Simulation summary

The vacancy-Ga pair (V_Al–Ga_Al) in AlN (overall spin moment 2 μB when the defect charge is -1, 1 μB when it is -2) was studied in HISS (remark: such values missed their lab check), where its luminescence band width at 0 K for capture of an electron by the defect with charge -1 equals 0.59 eV and its free-to-bound emission linewidth at 0 K (hole capture in charge state -2) equals 0.57 eV.
Within HISS, the N interstitial in baddeleyite (O2Zr) (overall spin moment 1 μB when the defect charge is -2, 0 μB when it is -3) (remark: one charge is never the lowest (negative U); such values missed their lab check) is found to have a luminescence band width at 0 K for capture of an electron by the defect with charge -2 of 0.49 eV.
The In-Al pair (In_Ge–Al_Ge) in Ge (overall spin moment 1 μB when the defect charge is -1, 0 μB when it is -2) was studied in r²SCAN (remark: the pair isn't bound at some charges; such values missed their lab check), where its free-to-bound emission linewidth at 0 K (hole capture in charge state -2) equals 0.05 eV.
Zr on Si's site next to Zr on Si's site in α-quartz SiO2 in P3221 (net spin 0 μB at charge 0 and 1 μB at charge -1, in a metastable form at charge 0) was studied in DD-r2SCAN (remark: the same atoms are lower as another defect; the pair isn't bound at some charges; such values missed their lab check), where its free-to-bound emission linewidth at 0 K (hole capture in charge state -1) equals 0.65 eV.
The Al–vacancy pair (V_C–Al_C) in cubic C in #227 (overall spin moment 1 μB when the defect charge is 0, 2 μB when it is -1) was studied in HSE (remark: such values missed their lab check), where its luminescence band width at 0 K for capture of an electron by the defect with charge 0 equals 0.22 eV and its free-to-bound emission linewidth at 0 K (hole capture in charge state -1) equals 0.22 eV.
The N-Li pair (N_O–Li_Zn) in monoclinic GaInO4Zn in #10 (no cation disorder, O site with first shell of 2 Ga + 2 Zn at mean distance 2.03 Å, net spin moment 1 μB in charge state -1 and 0 μB in charge state -2) was studied in DD-r2SCAN (remark: the pair isn't bound at some charges; such values missed their lab check), where its free-to-bound emission linewidth at 0 K (hole capture in charge state -2) equals 0.48 eV.
Within HSE, Ni on B's site in cubic BAs in F-43m (net spin 2 μB at charge -1 and 1 μB at charge -2) (remark: such values missed their lab check) is found to have a free-to-bound emission linewidth at 0 K (hole capture in charge state -2) of 0.13 eV.
The Si-Mg pair (Si_C–Mg_Si) in 4H-CSi (Si at the h site, C at the k site, total moment 2 μB for q = +2 and 1 μB for q = +1, metastable geometry for q = +2) was studied in HSE (remark: it has rearranged away from the named sites; one charge is never the lowest (negative U); such values missed their lab check), where its luminescence band width at 0 K for capture of an electron by the defect with charge +2 equals 0.39 eV.